DFT results

Calculations on monoclinic Al4YLaCa2Si4 (C2/m, #12) with DFT-LDA (remark: doubtful: it includes the strain energy of another functional's geometry) yield a mixing energy relative to CaLaAl2Si2 and CaYAl2Si2 in the P-3m1 structure of 5.640 meV per atom.